compound & case & functional & remark & coverage-induced shift of the transition-state energy from its clean-surface value, both relative to the gas phase [eV] \\
\hline
reaction Ru(EtCp)(dmpd)* → Ru(dmpd)* + (EtCp)* on Ru(10-15) precovered with 1.2 dmpd per nm² & 1.69 nm² cell, dmpd: 2,4-dimethylpentadienyl & rev-vdW-DF2 & this method missed its lab check on clean surfaces' barriers; the barrier may be far too high, as the path may not begin at the reactant's lowest pose; the clean surface's value is doubtful; it binds differently on the clean surface & 2.58 \\
the reaction CH3CH2OH* → CH3CH2O* + H* on Rh(111) precovered with 1.9 (EtCp) per nm² & 1.57 nm² cell & rev-vdW-DF2 & this method missed its lab check on clean surfaces' barriers; it binds differently on the clean surface; the clean surface's cell may differ in width & 0.00 \\